AgNaBr₂ [R3̄m], in the unit cell of AgNaCl₂ / HSE06@PBE / theoretical smallest direct gap 4.026 eV
MnRhHg₂ [Fm3̄m], at p = 3 GPa / PET-OMat-S (machine-learned potential) / mean atomic volume 17.1 Å³/atom
Ti₄CN₃ [Pm3̄m], at p = 10 GPa / PET-MAD-S 1.6 (machine-learned potential) / min. optical phonon freq. at Γ (imag. as negative) 223.1 1/cm
InB₇N₈ [Cm] / PBE+D3(BJ) / density 2.850 g/cm3 / avg. NN distance r_NN 1.492 angstrom / lattice parameter a 17.16 angstrom / b 2.537 angstrom / unit-cell edge length c 8.776 angstrom / ∠(a, c) of the conventional cell 112.6 °
AgP₂ [P2₁/c], +2% biaxial (001) strain at constant perpendicular cell length / PBEsol / avg. NN distance r_NN 2.302 angstrom / distance from silver to the closest atom in its first coordination shell 2.482 angstrom / maximum distance from Ag to its first-shell neighbors 2.805 angstrom
TaNbN2 [Amm2], Amm2 order with 42% unlike pairs / PBEsol / E_f -1.37 eV per atom
Ba₂Si [Fm3̄m] / SevenNet-l3i5 (machine-learned potential) / VRH shear modulus G 8.58 GPa / isotropic Young's modulus in the Voigt–Reuss–Hill (VRH) scheme 23.01 GPa / C11 46.68 GPa / C12 12.91 GPa / C44 5.25 GPa / polycrystalline Poisson's ratio ν (Hill average) 0.341
rhombohedral AgBiSe₂ [R3̄m], +1.5% axial strain in the [0001] direction / MACE-MPA-0 (machine-learned potential) / strain energy per atom 0.743 meV per atom / uniaxial stress (+ tensile, − compressive) 0.633 GPa
CdCl2-type MnCl2 [R-3m], on the lattice of CdCl2 / vdW-DF-C09 / VRH shear modulus G 10.71 GPa / isotropic Young's modulus in the Voigt–Reuss–Hill (VRH) scheme 25.94 GPa / C11 49.99 GPa / C12 13.73 GPa / C13 5.15 GPa / C33 14.25 GPa
YFe₂B₂ [I4/mmm] / r2SCAN / density of electronic states g(E) within roughly 0.2 eV on either side of the Fermi level 0.492 states/eV per atom / spin polarization P close to the Fermi level -44.28 % / max. atomic spin moment m_s 1.090 μB
SnSe₂, 2D slab, +1.2% in-plane biaxial strain / HSE06@PBE / theoretical band gap E_g 1.44 eV
CdHgSeTe [P3m1] / PET-OMAD-S (machine-learned potential) / E_f -0.29 eV per atom